Calculated properties

Task: estimate the rev-vdW-DF2 result for HCHO adsorbed on the (101̄2) facet of TaSi₂ with Si as the terminating layer (remark: the surface itself rearranges).
Answer: shortest C–Si bond length between adsorbate and surface 1.94 Å, shortest O–Ta bond length between adsorbate and surface 2.10 Å, r(C–H) within the adsorbate 1.10 Å and r(C–O) within the adsorbate 1.44 Å

Task: estimate the rev-vdW-DF2 result for CH₂CC adsorbed on the (101̄2) facet of NbSi₂ with Si as the terminating layer.
Answer: shortest C–Si bond length between adsorbate and surface 1.89 Å, shortest C–Nb bond length between adsorbate and surface 2.30 Å, shortest H–Nb bond length between adsorbate and surface 2.21 Å, maximum C–C bond distance in the adsorbate 1.44 Å and max. C-H bond length (adsorbate) 1.13 Å

Task: estimate the rev-vdW-DF2 result for CH3C(CH)NCH adsorbed on Si-terminated CoSi2(111).
Answer: shortest C–Si bond length between adsorbate and surface 1.91 Å, shortest C–Co bond length between adsorbate and surface 2.03 Å, shortest N–Si bond length between adsorbate and surface 1.83 Å, max. C-N bond length (adsorbate) 1.47 Å and maximum C–C bond distance in the adsorbate 1.50 Å

Task: estimate the r2SCAN+rVV10 result for EtCOOH adsorbed on bare Si(100), with buckled dimers (p(2×2)) (molecular adsorbate, areal density 0.85 nm⁻²).
Answer: shortest bond from adsorbate C to surface Si 2.03 Å, shortest bond from adsorbate O to surface Si 1.70 Å and largest change in carbon-oxygen bond length on adsorption 0.237 Å